r2SCAN+rVV10 run on In4SbSe3 (I4/mmm) finished: mean Bader basin volume (In) = 21.0 Å³, mean Bader basin volume (Sb) = 31.5 Å³, mean Bader basin volume (Se) = 29.2 Å³